With r2SCAN+rVV10, we obtain for Nb on the Mo site (NbMo) in W2MoTe6 (P-6m2) (sublattice concentration 1/4) a lattice parameter a of 3.551 Å, a mean dopant-site bond length (CN = 6) of 2.766 Å and an atomic volume change ΔΩ/Ω_0 of 0.440 %. With BEEF-vdW, we obtain for the (100) surface of Ba2Sr3Pd (Immm) (8.8 Å film) a mean density of states in a window of roughly ±0.2 eV centred on E_F of 1.022 states/eV per atom. With optB88-vdW, we obtain for Mn on the Cu site (MnCu) (site 6 of 7) in Ni5Cu7 (P3m1) (14.3% Mn-doped) a mean density of states in a window of roughly ±0.4 eV centred on E_F of 1.100 states/eV per atom, a spin polarisation in the vicinity of the Fermi level of -0.95 %, a total spin moment m_s of the cell of 2.567 Bohr magnetons and a largest atomic spin magnetic moment of 2.246 Bohr magnetons. Calculations on S on the Br site (SBr) in Ba2H3Br (P-3m1) (sublattice concentration 1/9) with r²SCAN (remark: doubtful: the k-mesh, or the interpolation on it, may be too coarse) yield a calculated largest energy gap near the Fermi level of 2.554 eV. Calculations on S on the Se site (SSe) (site 2 of 3) in a sheet of Hf2PtSe3Te3 (sublattice concentration 1/9) with PET-MAD-S 1.6 (machine-learned potential) yield a ΔE_sub of -0.34 eV. With r²SCAN, we obtain for Ti3Se2 (I4/mmm) (remark: doubtful: it includes the strain energy of another functional's geometry) a ΔH_f of -1.05 eV atom⁻¹. Calculations on the (100) surface of Ca2Cu3O5 (Cmmm) (thickness t = 3.8 Å) with GGA-PBEsol yield a γ_surf of 1.19 J/m^2. Calculations on Al on the In site (AlIn) (site 3 of 3) in In3GaSe4 (Cm) (sublattice concentration 1/12) with HSE06+D3(BJ) yield a calculated largest energy gap near the Fermi level of 1.359 eV and a calculated gap between the highest occupied and lowest unoccupied levels of 1.359 eV. With DSH, we obtain for Ba substituting for Na in NaBiF6 (R-3) (1 in 4) (remark: doubtful: the k-mesh, or the interpolation on it, may be too coarse) a calculated gap between the highest occupied and lowest unoccupied levels of 0.423 eV. Calculations on the (001) surface of AgAl (Fd-3m) (thickness t = 6.0 Å) with HISS yield a calculated band-gap energy of 0.00 eV. Calculations on Se on the P site (SeP) (site 1 of 3) in Ga6NP3As2 (P1) (sublattice concentration 1/6) with vdW-DF3-opt2 yield a calculated gap between the highest occupied and lowest unoccupied levels of 0.000 eV. With r2SCAN+rVV10, we obtain for Sn substituting for V in α-Cu3V2O8 (P-1) (1 in 4) (remark: doubtful: it includes the strain energy of another functional's geometry) a ΔE_sub of 5.06 eV.